Simulation summary

compound, space group, case, method, magnetic moment of Li (at the transition state) [μB], relaxation volume (at the transition state) [Å³], shortest Li-Zr distance (at the transition state) [Å]
Zr, P6₃/mmc, "vacancy-mediated migration of Li, Zr-site substitutional–vacancy pair, vacancy also on the Zr site", r²SCAN, 0, -13.0, 2.90